ordered Mg$_{0.5}$Zn$_{0.5}$WO$_4$ [P2, No. 3], neutral vacant W site (site 2 of 2), 24-site supercell
functional: GGA-PBE
remark: doubtful
total spin magnetic moment of the cell: 6 μ_B
largest on-site spin moment: 1.093 μ_B

AgBiMo$_2$O$_8$ [I$\bar{4}$, No. 82], vanadium dopant on a Mo site (site 1 of 2), 1 of 4 replaced
functional: r²SCAN
total spin magnetic moment of the cell: 1 μ_B
largest on-site spin moment: 0.238 μ_B

silver pertechnetate [I4$_1$/a, No. 88], neutral vacant Ag site, 24-site supercell
functional: r²SCAN
total spin magnetic moment of the cell: 1 μ_B
largest on-site spin moment: 0.208 μ_B

half-Heusler ZrCoSb, Te dopant on a Sb site, 1 of 8 replaced
functional: GGA-PBE
remark: doubtful
total spin magnetic moment of the cell: 0.150 μ_B
largest on-site spin moment: 0.016 μ_B

In$_2$Ga$_9$GeAs$_{12}$ [P3m1, No. 156], intermediate defect pair
functional: GGA-PBEsol
remark: doubtful
total spin magnetic moment of the cell: 0.104 μ_B
largest on-site spin moment: 0.006 μ_B

hafnium(IV) oxide [P4$_2$/nmc, No. 137], neutral vacant Hf site, 24-site supercell
functional: GGA-PBEsol
remark: doubtful
total spin magnetic moment of the cell: 4 μ_B

rock salt barium monoselenide, neutral vacant Ba site, 32-site supercell
functional: GGA-PBEsol
remark: doubtful: the moment doesn't fit the electron count, so bands are partly filled on this k-mesh
total spin magnetic moment of the cell: 1.777 μ_B
largest on-site spin moment: 0.175 μ_B

Zr$_3$SiO$_8$ [P$\bar{4}$3m, No. 215], neutral vacant Si site, 48-site supercell
functional: r²SCAN
total spin magnetic moment of the cell: 4.001 μ_B
largest on-site spin moment: 0.685 μ_B